DFT results

[r2SCAN+U] monoclinic CrB2F8 (C2/c): Pugh's ratio B/G = 2.57, longitudinal sound velocity vL = 3.30 km s⁻¹, shear sound velocity = 1.67 km s⁻¹, vm = 1.87 km s⁻¹, Debye temp. = 243 K, glass limit of κ_lat = 0.70 W/m·K
[r²SCAN] rhombohedral ScSbO3 (R3m): Pugh's ratio B/G = 2.44, longitudinal sound velocity vL = 5.31 km s⁻¹, shear sound velocity = 2.73 km s⁻¹, vm = 3.06 km s⁻¹, Debye temp. = 371 K, glass limit of κ_lat = 0.99 W/m·K